* bare MgO(100), surface Mg atom (bonded to 5 O, and to N of the adsorbate; 0.2 Å above the adsorbate-free surface's top heavy atom; one of 3 alike) beside intact adsorbed ZrCp(NMe2)3, coverage 0.71 per nm²: r2SCAN ΔSCF on r2SCAN+rVV10 geometries (remark: its lab check passed, but had no case like this; a bond of the surface opens) binding energy offset of the magnesium 2p3/2 photoemission peak from the substrate's own peak 0.47 eV, initial-state component of the Mg 2p3/2 binding energy shift with respect to the substrate line 0.44 eV, final-state contribution to the Mg 2p3/2 core-level shift relative to the substrate peak 0.03 eV
* NH2/NH-terminated β-Si3N4(0001) with 6.0 NH2 nm⁻² and 6.0 NH nm⁻², Mg atom (in C5H5Mg; bonded to 2 C, and to 3 N of the surface) of the adsorbed product of the step N-H* + MgCp2 → N-Mg(C5H5)* + CpH, coverage 0.67 per nm²: PBEsol ΔSCF on r2SCAN+rVV10 geometries (remark: not checked against measurements; the product may have lower forms) core-level Mg 2p3/2 binding-energy shift (relative to Mg bonded to 10 C in gaseous MgCp2) -2.71 eV